| crystal | space group | method | ΔH$_{f}$ [eV atom⁻¹] |
|---|---|---|---|
| Mg2BN2Br | C2/c | r2SCAN meta-GGA | -1.27 |